Calculated properties

Within r²SCAN+rVV10, C3H6N4O in P21/c is found to have an electron DOS effective mass of 9.0 m_e, a conduction band effective density of states N_c at 300 K of 6.7e+20 cm⁻³, an energy distance from the lowest conduction band to the next of 0.00 eV, a hole effective mass of 39 m_e, an effective hole mass for density of states calculations of 22 m_e and a N_v at 300 K of 2.7e+21 cm⁻³.